Computed values

According to DFT (PBEsol), C15 TaV2 ((001) in-plane biaxial strain of +1%) has a mean density of states in a window of roughly ±0.2 eV centred on E_F of 1.289 states/eV per atom, a direction-averaged ω_p of 3.480 eV, an intraband plasma frequency ω_p (E ∥ ab) of 3.393 eV, a bare c-axis plasma frequency ω_p,c of 3.647 eV, a ρ × λ (directional average) of 8.657 10⁻¹⁶ Ω m² and a ρ_0λ within the basal plane of 9.186 10⁻¹⁶ Ω m².
At the DFT (PBEsol) level, rhombohedral Bi (pressure: 4 GPa) (remark: doubtful) shows a mean density of states in a window of roughly ±0.2 eV centred on E_F of 0.072 states/eV per atom.
At the rSCAN level, SrPd5 (P6/mmm, no. 191) shows a mean density of states in a window of roughly ±0.2 eV centred on E_F of 0.877 states/eV per atom.
At the DFT-LDA level, TiWMoC2 (R3m) shows a mean density of states in a window of roughly ±0.2 eV centred on E_F of 0.701 states/eV per atom.
According to DFT (PBEsol), C15 HfW2 (Fd-3m) has a mean density of states in a window of roughly ±0.2 eV centred on E_F of 0.416 states/eV per atom, a VRH shear modulus G of 98.63 GPa, a Hill Young's modulus E_H of 259.9 GPa, a c11 of 351.2 GPa, a c12 of 180.3 GPa and a c44 of 108.6 GPa.
According to DFT (PBE), TiN (+1% biaxial strain in (110), no Poisson relaxation) has a mean density of states in a window of roughly ±0.2 eV centred on E_F of 0.444 states/eV per atom, an avg. Fermi velocity v_F of 6.731 10⁵ m/s, a direction-averaged ω_p of 7.468 eV, a ρ × λ (directional average) of 6.201 10⁻¹⁶ Ω m², an energy relative to the unstrained structure of 3.648 meV atom⁻¹ and a mean in-plane stress σ_∥ (positive = tensile) of 6.455 GPa. Measurements on unstrained TiN (Fm-3m) find a plasma energy of 7 eV.
At the r2SCAN meta-GGA level, alpha-Sn (Fd-3m, no. 227) (-2% axial strain in the [111] direction) shows a mean density of states in a window of roughly ±0.2 eV centred on E_F of 0.033 states/eV per atom, an energy relative to the unstrained structure of 3.270 meV atom⁻¹ and an axial stress under uniaxial loading (tensile positive) of -1.438 GPa.
According to DFT (PBEsol), YRu2Si2 (I4/mmm, no. 139) has a mean density of states in a window of roughly ±0.2 eV centred on E_F of 0.507 states/eV per atom, a direction-averaged ω_p of 4.706 eV, an intraband plasma frequency ω_p (E ∥ ab) of 4.195 eV, a bare c-axis plasma frequency ω_p,c of 5.590 eV, a ρ × λ (directional average) of 12.80 10⁻¹⁶ Ω m² and a ρ_0λ within the basal plane of 15.73 10⁻¹⁶ Ω m².